DFT results

the cesium yttrium cadmium selenide CsYCdSe3 in Cmcm (+3.6% [010]/[001] shear strain) was studied in DFT-r2SCAN, where its reciprocal of the direction-averaged inverse hole effective mass equals 0.523 m0.
the copper zinc titanium selenide Cu2ZnTiSe4 in I-42m (4 GPa) was studied in DFT-PBEsol, where its reciprocal of the direction-averaged inverse hole effective mass equals 2.866 m0.
O12SeW3 in Pmm2 was studied in DFT-PBEsol (remark: doubtful), where its reciprocal of the direction-averaged inverse hole effective mass equals 1.658 m0.
ordered Cd0.75Zn0.25Se in Cm (+1% equibiaxial strain in (010)) was studied in GLLB-SC, where its reciprocal of the direction-averaged inverse hole effective mass equals 0.282 m0.
Within DFT-PBE, GaAlO3 in R3 is found to have a reciprocal of the direction-averaged inverse hole effective mass of 2.078 m0.
anhydrite (CaO4S) (+1% equibiaxial strain in (100)) was studied in DFT-PBEsol (remark: doubtful), where its reciprocal of the direction-averaged inverse hole effective mass equals 3.530 m0.
K2HF in P4/mmm (+3% biaxial strain in the (110) plane, other dimensions held) was studied in WC, where its reciprocal of the direction-averaged inverse hole effective mass equals 1.294 m0.
Within DFT-PBEsol, the potassium mercury phosphide K4HgP2 in R-3m (remark: doubtful) is found to have a reciprocal of the direction-averaged inverse hole effective mass of 2.245 m0.
the manganese chloride MnCl2 in C2/m (-2% equibiaxial strain in (001)) was studied in DFT (LDA) (remark: doubtful), where its reciprocal of the direction-averaged inverse hole effective mass equals 1.476 m0.
Within DFT-PBE, the potassium oxide KO in P-62m (remark: doubtful) is found to have a reciprocal of the direction-averaged inverse hole effective mass of 5.291 m0.
BaSrZr2O6 in Amm2 (started as Amm2) was studied in DFT-PBE (remark: doubtful), where its reciprocal of the direction-averaged inverse hole effective mass equals 1.299 m0.
Within DFT-PBEsol, collinsite (Ca2H4MgO10P2) (-2% equibiaxial strain in (001)) (remark: doubtful) is found to have a reciprocal of the direction-averaged inverse hole effective mass of 2.774 m0.
trigonal Se in P3_221 (-1.5% [11-20] uniaxial strain) was studied in GLLB-SC (remark: doubtful), where its reciprocal of the direction-averaged inverse hole effective mass equals 0.400 m0. In experiments on unstrained Se (trigonal, P3121), the hole mass is 1.4 m_e (density-of-states).
the barium tin oxide BaSnO2 in P4mm was studied in optB88-vdW, where its reciprocal of the direction-averaged inverse hole effective mass equals 0.986 m0, its polycrystalline shear modulus in the Voigt-Reuss-Hill approximation equals 18.84 GPa, its E_Hill equals 50.56 GPa, its single-crystal elastic constant C11 equals 86.51 GPa and its single-crystal elastic constant C12 equals 77.63 GPa.
the scandium yttrium aluminum oxide ScY2AlO6 in R3 was studied in MS2 (remark: doubtful), where its reciprocal of the direction-averaged inverse hole effective mass equals 1.868 m0.
Within DFT (LDA), As5Bi3O12 in P1 (remark: doubtful) is found to have a reciprocal of the direction-averaged inverse hole effective mass of 2.225 m0.